formula; symmetry; case; method; magnetization M [μB/atom]
Mn₂ScCaGe₂; P-3m1, no. 164; UUD spin structure; DFT-PBEsol; 0.4
Zn₂Cr₄CAs; P-3m1, no. 164; -; DFT-PBEsol; 0.1